Calculated properties

Calculations on the potassium niobium sulfide KNbS3 (Cmc21, No. 36) (gap: HSE06, wavelength: 589, thickness: 500) with r²SCAN with independent particles and HSE06's gap yield an electronic permittivity by independent particles of 6.22.
Calculations on In3Si2H2S3 (P21/m, No. 11) with r²SCAN+rVV10 (remark: or more) yield a hole mass in the heaviest direction of 50 mₑ.